Computed values

With HSEsol, we obtain for Mn<sub>7</sub>Pd in No. 229 a C<sub>44</sub> of 83.80 GPa, a largest local spin magnetic moment μ<sub>spin</sub> of 4.282 μB, a Poisson's ratio ν<sub>H</sub> in the Hill approximation of 0.267, a longitudinal wave velocity of the polycrystalline aggregate of 4.854 km s⁻¹, a shear sound speed (polycrystalline) of 2.738 km s⁻¹ and an elastic Debye temperature θ<sub>D</sub> of 357.5 K.

With DFT (PBEsol), we obtain for CaAlSi in No. 63 a room-temperature resistivity of 22.8 μΩ cm.

With HSE06 hybrid DFT, we obtain for YLuCo<sub>2</sub>C<sub>2</sub> in No. 69 a net spin moment of 0.65 μB per atom.

Calculations on anti-K2NiF4-type Ca<sub>4</sub>Bi<sub>2</sub>O (+3% shear strain between [100] and [001]) with DFT (PBEsol) yield a strain-induced change in total energy of 1.769 meV/atom and a shear stress σ<sub>s</sub> of 0.733 GPa.

Calculations on BaCd2C3N6 in C2/m with PET-MAD-S 1.6 (machine-learned potential) yield a modulus of rigidity (Hill average) of 16.98 GPa, a Young's modulus (Voigt–Reuss–Hill average) of 47.38 GPa, a maximum zone-centre vibrational frequency of the computational cell of 2009 cm⁻¹, a CdCN<sub>2</sub>–BaCN<sub>2</sub> mixing energy (R-3m endmembers as reference) of 29.38 meV/atom, a Poisson's ratio ν<sub>H</sub> in the Hill approximation of 0.395 and a longitudinal wave velocity of the polycrystalline aggregate of 4.717 km s⁻¹.

Calculations on Ba<sub>3</sub>Sr<sub>3</sub>AsP<sub>2</sub>Br<sub>3</sub> in No. 8 with DD-r²SCANH yield a theoretical E<sub>g</sub> of 2.65 eV.

Calculations on ZnPbHg<sub>2</sub>SeTe<sub>3</sub> in No. 25 (on the lattice of ZnCdHg2SeTe3) with HSE06 hybrid DFT yield a min. optical phonon freq. at Γ (imag. as negative) of -29.21 cm⁻¹.

With r2SCAN meta-GGA, we obtain for CdZnO<sub>2</sub> in No. 122 a heat of formation of -1.39 eV/atom.

Calculations on CaCdAsH in P63mc (+0.5% uniaxial strain along [11-20]) with r2SCAN meta-GGA (remark: without LO-TO splitting) yield an ω<sub>max</sub>(Γ) of 1359 cm⁻¹.

With DFT (PBEsol), we obtain for VCr<sub>2</sub> in No. 227 a cell volume per atom of 12.1 Å³ per atom.

With DFT (PBEsol), we obtain for HfW2Si6 in C222 a heat of formation of -0.45 eV/atom.

With HSE06 hybrid DFT, we obtain for TaV<sub>2</sub>W<sub>3</sub> in No. 38 (on the lattice of TaNb2W3) a theoretical E<sub>g</sub> of 0.00 eV.